{"formula": "(101)-oriented alpha-cristobalite SiO2 with a silanol number of 4.9 OH/nm2 (all single silanols)", "case": "reaction O-Si(OH)(OEt)2* + H2O → O-Si(OH)2(OEt)* + EtOH (co-reactant's ligand exchange; following O-H* + Si(OEt)4 → O-Si(OEt)3* + EtOH and then O-Si(OEt)3* + H2O → O-Si(OH)(OEt)2* + EtOH; the grafted Si is bonded to one O of the surface), 1.63 nm² supercell", "xc": "transition-state theory on r²SCAN+rVV10", "remark": "this method missed its lab check on barriers; a higher saddle may lie on the way", "log10(r/s⁻¹) per free site from the gas at 1 Torr and 100 °C": -4.1, "log10(r/s⁻¹) per free site from the gas at 1 Torr and 200 °C": -3.0, "log10(r/s⁻¹) per free site from the gas at 1 Torr and 300 °C": -2.3, "log10(r/s⁻¹) per free site from the gas at 1 Torr and 400 °C": -1.8, "base-10 logarithm of the forward reaction rate constant (s⁻¹) from the adsorbed complex at 100 °C": -3.1, "base-10 logarithm of the forward reaction rate constant (s⁻¹) from the adsorbed complex at 200 °C": 0.0}
{"formula": "Ge(100)-(2×1) surface with one OH and one H per dimer (all OH on the same side of the dimer row)", "case": "etch step (*Ge)2(*GeH)Ge(OH) + HF(g) → (*Ge)2GeF(OH) + *GeH2 (HF breaking the Ge-Ge dimer bond), at the Ge coordinated before reaction to one O (1.80 Å) and three Ge (2.44, 2.45, 2.51 Å), the 2.51 Å bond breaking, 1.28 nm² cell", "xc": "transition-state theory on RPBE//r²SCAN+rVV10", "remark": "r2SCAN+rVV10 missed its lab check on barriers", "log10(r/s⁻¹) for barrier crossing per vacant site from the gas at 1 Torr and 250 °C": -8.1, "log10(r/s⁻¹) for barrier crossing per vacant site from the gas at 1 Torr and 600 °C": -3.4, "log10 k (k in s⁻¹, reaction from the adsorbed state, 25 °C)": -13.9, "log10 k (k in s⁻¹, reaction from the adsorbed state, 250 °C)": -2.1, "log10 k (k in s⁻¹, reaction from the adsorbed state, 600 °C)": 4.2}
{"formula": "F-terminated Si(100)-(2×1) (one F per dimer atom)", "case": "etch step (*Si)2SiF2 + Br2(g) → (*Si)SiBrF2 + *SiBr (Br2 breaking the Si-Si back bond; once the site has reacted with 1 F2), 1.18 nm² surface cell", "xc": "transition-state theory on HSE06-D3(BJ)//r²SCAN+rVV10", "remark": "r2SCAN+rVV10 missed its lab check on barriers; a lower path may exist", "log10(r/s⁻¹) for barrier crossing per vacant site from the gas at 1 Torr and 25 °C": -8.5, "log10(r/s⁻¹) for barrier crossing per vacant site from the gas at 1 Torr and 250 °C": -4.0, "log10(r/s⁻¹) for barrier crossing per vacant site from the gas at 1 Torr and 600 °C": -1.5, "log10 k (k in s⁻¹, reaction from the adsorbed state, 25 °C)": -2.2, "log10 k (k in s⁻¹, reaction from the adsorbed state, 250 °C)": 3.9, "log10 k (k in s⁻¹, reaction from the adsorbed state, 600 °C)": 7.2}
{"formula": "β-Si3N4(0001) slab with 6.0 NH2 and 6.0 NH surface sites per nm²", "case": "reaction Ga-N-H* + SiH2Cl2 → Ga-N-SiH2Cl* + HCl (next cycle's ligand exchange; following N-H* + GaMe3 → N-GaMe2* + CH4 and then N-GaMe2* + NH3 → N-GaMe(NH2)* + CH4 and then N-GaMe(NH2)* + NH3 → N-Ga(NH2)2* + CH4; the grafted Ga is bonded to one N and one NH2 of the surface), 1.50 nm² supercell", "xc": "transition-state theory on HSE06-D3(BJ)//r²SCAN+rVV10", "remark": "r2SCAN+rVV10 missed its lab check on barriers; a higher saddle may lie on the way; the products lie above the transition state", "log10(r/s⁻¹) per free site from the gas at 1 Torr and 400 °C": 3.4, "base-10 logarithm of the forward reaction rate constant (s⁻¹) from the adsorbed complex at 100 °C": -1.5, "base-10 logarithm of the forward reaction rate constant (s⁻¹) from the adsorbed complex at 200 °C": 1.7, "base-10 logarithm of the forward reaction rate constant (s⁻¹) from the adsorbed complex at 300 °C": 3.7, "base-10 logarithm of the forward reaction rate constant (s⁻¹) from the adsorbed complex at 400 °C": 5.2}